Simulation summary

## LiGeBr3 (space group P63)
r²SCAN results
electronic part of the relative permittivity (εel): 4.50

## CuBeF4 (space group P21/c)
r2SCAN+rVV10 results
theoretical band gap: 1.6 eV

## Nb3Ru5 (space group Cmmm)
PBE results
ΔEf: -0.2 eV/atom

## LiBeH2(BH4) (space group C2)
r2SCAN, static, by perturbation theory results
powder average of the second-order non-linear coefficient d at zero frequency: 0.24 pm/V
static SHG d_max (parallel polarizations): 0.56 pm/V